Calculated properties

CH3O adsorbed on Rh(111) precovered with 2.5 Me-amd per nm², 1.57 nm² cell, Me-amd: N,N'-dimethylacetamidinate by RPBE//rev-vdW-DF2 (remark: the same calculation in rev-vdW-DF2 missed its lab check on clean surfaces) -> formation energy relative to CH4(g), H2O(g) and H2(g) 2.01 eV
Cd [P63/mmc], cleavage on the (10-10) plane by r2SCAN meta-GGA (remark: this method missed its lab check; may depend on the slab's thickness; leaves out plastic flow and lattice trapping) -> ideally brittle (Griffith) mode I toughness, minimised over crack front orientation 0.288 MPa m^0.5, Griffith fracture toughness K_Ic (max. over crack front orientations) 0.36 MPa m^0.5
As vacancy–N complex in the interface region of Al2O3 on the As-terminated (001) surface of GaAs, 0.7 Å beneath the top (001) surface of GaAs, As-terminated, in contact with Al2O3, interface 1 by HSE06 hybrid DFT (remark: one site in one model) -> total spin magnetization in charge state +1 1 Bohr magnetons, d(N–Al), shortest bond of the N atom, q = +1 1.840 angstrom, IAO-based partial atomic charge on N at total charge +1 -1.02 e, highest Hirshfeld atomic spin density, on As, q = +1 0.68 Bohr magnetons
tetragonal copper dialuminide [No. 140], vacancy-mediated migration of La, replacing aluminum, with an aluminum-site vacancy as its partner by r2SCAN meta-GGA (remark: not checked against measurements) -> solute–vacancy binding energy (positive = attractive) 1.71 eV
the product complex of the gas-phase abstraction Ru(cod)(CO)3 + O → Ru(cyclo[CH2CH2CHCHCH2CHCHCH])(CO)3 + OH, triplet; cod: 1,5-cyclooctadiene by PBE0-D3(BJ)//ωB97X-D3(BJ) (remark: not checked against measurements) -> enthalpy relative to the separated reactants at 298 K -205.9 kJ/mol
glassy InGaZnO4, reaction Ga-O + H2O → Ga-OH + H-O of one molecule with one Ga-O bond, in the product, for one typical 1.84 Å Ga–O bond, with the attacked Ga bonded to 4 O and the leaving O to 2 Ga and 1 Zn at 115° and 122° to the bond by r²SCAN+rVV10 (remark: a learned potential made the glass; other bonds change too; the attacked bond doesn't fully break) -> Bader atomic charge Q of the attacked gallium centre 1.95 e, Bader charge q(O) of the leaving atom -1.31 e, partial charge (Bader) on the molecule's O -1.31 e, AIM charge on the hydrogen atom being transferred 0.65 e
reaction Al(EtCp)(CH3)* → Al(CH3)* + (EtCp)* on Al/Ru-terminated RuAl(110) by harmonic transition-state theory on optB88-vdW//rev-vdW-DF2 (remark: the same calculation in rev-vdW-DF2 missed its lab check on barriers) -> log10 of the backward rate constant in site⁻¹ s⁻¹ at 300 °C and unit coverages 8.7
single-silanol-terminated (101) surface of α-cristobalite SiO2 with a hydroxyl density of 4.9 nm⁻², etch step (*CH2)2(*O)SiF + HF(g) + H2O(g) → (*CH2)2SiF2 + *OH + H2O(g) (HF breaking the Si-O back bond, with H2O as the proton's relay; CH2 in place of two of the site's O neighbours), 1.63 nm² slab model by HSE06-D3(BJ)//r²SCAN+rVV10 (remark: not checked against measurements; a better way to the gas may need less) -> E_des of the gaseous product 0.64 eV
cubic yttrium sesquioxide, vanadium on the Y site, 6-fold O-coordinated Y site, mean distance 2.28 Å, total magnetic moment 2 μB for q = 0 and 3 μB for q = -1 by HSE06 hybrid DFT (remark: such energies were too low in their lab check) -> vertical emission energy for recombination of a conduction band electron with the defect in charge state 0 0.32 eV, vertical electron photoionization energy of the defect in charge state -1 2.88 eV
aluminium nitride, (Ge(Al) + S(N)) complex, charge -1, spin 1/2, about Cs symmetry, nucleus: Al with 4 N at 1.89 to 1.92 Å and 1 Ge at 2.58 Å, 2.58 Å from the atom with the most spin, mean of 2 alike by HSE06 hybrid DFT (remark: the isotropic part lacks core polarization) -> ²⁷Al principal hyperfine constant Aii (smallest in magnitude) -2.65 MHz, aluminum-27 A-tensor principal value ranked second by magnitude -2.77 MHz, aluminum-27 A-tensor principal value with the largest magnitude 14.5 MHz
substitutional Ir at a site 4.6 Å below the Pt(111) surface by RPBE on rescaled rev-vdW-DF2 geometries (remark: the same calculation in rev-vdW-DF2 missed its lab check on pure metals) -> ΔE_sub (Ir from Ir(s), Pt to Pt(s)) 0.21 eV
CH3 adsorbed on the Si-precovered (13.7 nm⁻²), Co/Si-terminated (100) surface of CoSi, lateral cell area: 1.17 nm² by optB88-vdW//rev-vdW-DF2 (remark: the same calculation in rev-vdW-DF2 missed its lab check on clean surfaces) -> adsorption energy (negative values indicate binding) -2.87 eV, shift in adsorption energy vs. the clean surface (positive if weaker) -0.64 eV
polar o-phase (Pca21) Hf0.5Zr0.5O2 containing uncompensated O vacancies at a site concentration of 1.56%, (111)-oriented film at +2% epitaxial strain, biaxial, one Hf16Zr16O63 special quasirandom structure, uniform switching through the t-phase by r²SCAN+rVV10 (remark: this method missed its lab check; real films switch at far lower fields) -> Ec,int from the path's maximum slope, forward direction 11.2 MV/cm, ideal coercive field from the steepest point of the switching energy profile, backward 10.5 MV/cm
interstitial Hf in amorphous NbN, initially placed in the largest voids and relaxed, averaged over sites by r2SCAN meta-GGA (remark: not checked against measurements; a learned potential made the glass) -> dissolution energy relative to bulk Hf -1.63 eV
interstitial N near the interface of amorphous HfO2 on amorphous InGaZn4O7, 0.6 Å into the amorphous HfO2 from interface 2, bonded to 3 O at charge +5, bonded to 1 Hf + 1 In + 1 O + 1 Zn at charge -1 by HSE06 hybrid DFT (remark: one site in one model; includes a wider rearrangement of the stack; not converged with the cell's size; its depth differs with its charge; this method missed its lab check) -> (+5/+4) charge transition level above the VBM of amorphous InGaZn4O7 1.22 eV, thermodynamic transition level (+5/+4), energy below the conduction band minimum of amorphous InGaZn4O7 1.25 eV, (+5/+4) charge transition level above the VBM of amorphous HfO2 1.22 eV, thermodynamic transition level (+5/+4), energy below the conduction band minimum of amorphous HfO2 4.33 eV, (+4/+3) charge transition level above the VBM of amorphous InGaZn4O7 1.46 eV, thermodynamic transition level (+4/+3), energy below the conduction band minimum of amorphous InGaZn4O7 1.01 eV
one Re atom on free-standing monolayer 1T-HfS2 with one S vacancy in the upper face by rev-vdW-DF2 on r²SCAN+rVV10 geometries (remark: the same calculation in r2SCAN+rVV10 missed its lab check) -> binding energy at the most stable site, relative to the free atom (positive = bound) 4.97 eV, transition-state energy for penetration relative to the free atom -3.17 eV, energy relative to an adatom on the pristine sheet at its deepest site -0.68 eV, transition-state energy for passing through the sheet, relative to an adatom on the pristine sheet 1.11 eV
hexagonal elemental ruthenium [No. 194], Rh(Ru) by r2SCAN meta-GGA -> Rh Bader charge -0.23 e, local magnetic moment on Rh 0 Bohr magnetons, defect relaxation volume 0.2 Å3, minimum Rh-Ru distance 2.65 angstrom
surface AlH(CH3)2 splitting into AlH(CH3) and CH3, all adsorbed, on Al/Ni-terminated NiAl(110) precovered with 3.7 C5H5 (Cp) per nm², lateral cell area: 1.64 nm² by harmonic transition-state theory on optB88-vdW//rev-vdW-DF2 (remark: the same calculation in rev-vdW-DF2 missed its lab check on clean surfaces' barriers; the barrier may be far too high, as the path may not begin at the reactant's lowest pose) -> log10 of the backward rate constant in site⁻¹ s⁻¹ at 300 °C and unit coverages 7.9
Mg adatom on single-layer 1T-HfS2 by r²SCAN+rVV10 (remark: this method missed its lab check on metal adatoms; may depend on the cell and k-mesh) -> adatom binding energy relative to the free atom (negative = bound) -1.521 eV
amorphous In-Zn-O with In:Zn = 1:1, Zn atom (bonded to 4 O at 2.00 to 2.08 Å), quenched structure 6, no defects by r²SCAN with semicore states (remark: such values missed their lab check; a learned potential made the glass) -> ⁶⁷Zn quadrupolar coupling constant C_Q 26.6 MHz
rutile germanium(IV) oxide [No. 136], (Si(Ge) + Si(Ge)) complex, charge 0, atom: O with 2 Si at 1.81 to 1.88 Å and 1 Ge at 1.90 Å, 1.8 Å from the defect by r2SCAN meta-GGA -> net Bader charge on O in the ground state -1.50 e, change in O Bader charge relative to the perfect crystal -0.21 e
fluorine replacing O at the (100) twin boundary in monoclinic HfO2, substituting on the most open O site, charge +1, one solute atom per 1.10 nm² by r2SCAN meta-GGA (remark: not checked against measurements; no finite-size charge correction) -> segregation energy E_seg (zero: solute substituting in bulk HfO2, negative: bound) -0.01 eV
a 2-atom Al cluster on bare CoSi2(111), ending in a Si-Co-Si trilayer, lowest form found, unreacted with the surface by r²SCAN+rVV10 (remark: this method missed its lab check) -> energy per atom to break the cluster up completely into isolated adatoms on the surface -0.76 eV, ΔE for detaching one adatom to infinite separation on the surface -1.51 eV, energy per atom relative to the bulk metal -0.27 eV, E_bind per atom, free-atom reference (positive = stable) 4.01 eV
hexagonal vanadium aluminium carbide [No. 194], MAX-phase structure under uniaxial tensile stress along [10-10], lateral and shear stresses relaxed to zero by r2SCAN meta-GGA -> E (small strain) 311 GPa